Computed values

We ran DD-r2SCANH with spin-orbit coupling on barium borophosphate (BaBPO5) [P3_221] and found that its offset of the lowest direct gap above the band gap computed with DD-r²SCANH is 0.00 eV.
When Zr2SnO6 [P42/mnm] is calculated with DD-r2SCANH with spin-orbit coupling, the offset of the lowest direct gap above the band gap computed with DD-r²SCANH is 0.00 eV.
We ran DD-r2SCANH with spin-orbit coupling on HfGe2MoTe3O2F16 [C2] and found that its offset of the lowest direct gap above the band gap computed with DD-r²SCANH is 0.00 eV.
When Cu2CdO4 [I41/a] is calculated with DD-r2SCANH with spin-orbit coupling, the offset of the lowest direct gap above the band gap computed with DD-r²SCANH is 0.00 eV.
When KSb(PO4)2 [R-3] is calculated with DD-r2SCANH with spin-orbit coupling, the offset of the lowest direct gap above the band gap computed with DD-r²SCANH is 0.19 eV.
We ran DD-r2SCANH with spin-orbit coupling on CaMgTe2 [R-3m] and found that its offset of the lowest direct gap above the band gap computed with DD-r²SCANH is 0.96 eV.
When Cs3RbPtTe [Pmc2_1] is calculated with DD-r2SCANH with spin-orbit coupling, the offset of the lowest direct gap above the band gap computed with DD-r²SCANH is 0.00 eV.
When Li3Ti7Ir7Cu3Ga3Sb4 [R3] is calculated with DD-r2SCANH with spin-orbit coupling, the offset of the lowest direct gap above the band gap computed with DD-r²SCANH is 0.04 eV.
When Zn2GaGeSiAs5 [C222_1] is calculated with DD-r2SCANH with spin-orbit coupling, the offset of the lowest direct gap above the band gap computed with DD-r²SCANH is 0.00 eV.
When silicon(IV) sulfide (SiS2) [C2/c] is calculated with DD-r2SCANH, the offset of the lowest direct gap above the band gap computed with DD-r²SCANH is 0.22 eV.
We ran DD-r2SCANH with spin-orbit coupling on K2BiS2 [P-1] and found that its offset of the lowest direct gap above the band gap computed with DD-r²SCANH is 0.04 eV.
When Li12Cu10Te11 [C2] is calculated with DD-r2SCANH with spin-orbit coupling, the offset of the lowest direct gap above the band gap computed with DD-r²SCANH is 0.23 eV.
We ran DD-r2SCANH with spin-orbit coupling on half-Heusler FeTiTe and found that its offset of the lowest direct gap above the band gap computed with DD-r²SCANH is 0.49 eV.
When Sr3LaH9 [Pm-3m] is calculated with DD-r2SCANH with spin-orbit coupling, the offset of the lowest direct gap above the band gap computed with DD-r²SCANH is 0.96 eV.
We ran DD-r2SCANH with spin-orbit coupling on ZnSeO3 [Pnma] and found that its offset of the lowest direct gap above the band gap computed with DD-r²SCANH is 0.23 eV.
We ran DD-r2SCANH with spin-orbit coupling on AcTaO4 [Cmc2_1] and found that its offset of the lowest direct gap above the band gap computed with DD-r²SCANH is 0.09 eV.